formula & symmetry & system & theory & shortest C-Rh distance [Å] & shortest C-Si distance [Å] & distance of C from the nearest ideal Rh site [Å] & length of C's hop [Å] \\
\hline
RhSi & Pnma & C migration by the interstitial mechanism, at the highest saddle for diffusion along [100], C next to 3 Rh and 2 Si & r2SCAN & 1.89 & 1.94 & 1.48 & 1.45 \\